Simulation summary

MnCa₂SbO₆ [P-1]; r²SCAN; D_calc: 5.01 g/cm3; signed distance to the hull of all other phases (positive above): 3 meV per atom; cohesive energy of the solid: 5.19 eV atom⁻¹
AuSrLiC₄ [C2]; r²SCAN; D_calc: 4.49 g/cm3; cohesive energy of the solid: 5.17 eV atom⁻¹
CsEr2Cl7 [C2]; vdW-DF3-opt2; D_calc: 4.05 g/cm3; signed distance to the hull of all other phases (positive above): 49 meV per atom
double perovskite TaLa₂NaO₆; r²SCAN; D_calc: 6.91 g/cm3; signed distance to the hull of all other phases (positive above): -5 meV per atom; cohesive energy of the solid: 6.75 eV atom⁻¹
PbSb2O6-type MnSb₂O₆; r²SCAN+rVV10; D_calc: 6.07 g/cm3; signed distance to the hull of all other phases (positive above): 46 meV per atom; cohesive energy of the solid: 4.62 eV atom⁻¹
Fe₃SbAs₂O₁₂ [P2₁/c]; r²SCAN+U; D_calc: 5.68 g/cm3; signed distance to the hull of all other phases (positive above): 28 meV per atom
CuNbS3 [Pnma]; r²SCAN+rVV10; D_calc: 4.31 g/cm3; signed distance to the hull of all other phases (positive above): -18 meV per atom; cohesive energy of the solid: 4.92 eV atom⁻¹
Mo₂NbCsS₆ [Pmm2]; r²SCAN+rVV10; D_calc: 4.18 g/cm3; signed distance to the hull of all other phases (positive above): 34 meV per atom; cohesive energy of the solid: 5.03 eV atom⁻¹
Mg2MnWO6 [R3]; r²SCAN+U; D_calc: 5.89 g/cm3; signed distance to the hull of all other phases (positive above): 19 meV per atom
ordered Hf₀.₅Zr₀.₅Al [R3m]; r²SCAN; D_calc: 7.14 g/cm3; signed distance to the hull of all other phases (positive above): 5 meV per atom; cohesive energy of the solid: 5.32 eV atom⁻¹; DOS at E_F: 0.34 per eV per atom
TiCsO₂ [I-42d]; r²SCAN+U; D_calc: 4.63 g/cm3
Al₂Fe₃Si₃ [P-1]; r²SCAN+rVV10; D_calc: 5.34 g/cm3; signed distance to the hull of all other phases (positive above): -22 meV per atom; cohesive energy of the solid: 4.90 eV atom⁻¹
LuThBi [P4/nmm]; r²SCAN+rVV10; D_calc: 11.54 g/cm3; cohesive energy of the solid: 5.03 eV atom⁻¹; DOS at E_F: 0.701 per eV per atom
OsTe₂ [Pa-3], NM calculation; r²SCAN; D_calc: 11.07 g/cm3; cohesive energy of the solid: 4.35 eV atom⁻¹; DOS at E_F: 0.015 per eV per atom
half-Heusler TaFeSb [F-43m]; r²SCAN+rVV10; D_calc: 11.61 g/cm3; signed distance to the hull of all other phases (positive above): -59 meV per atom; cohesive energy of the solid: 5.56 eV atom⁻¹
HgPd₂Sr [Fm-3m]; r²SCAN; D_calc: 10.06 g/cm3; signed distance to the hull of all other phases (positive above): 138 meV per atom; cohesive energy of the solid: 3.03 eV atom⁻¹; DOS at E_F: 0.44 per eV per atom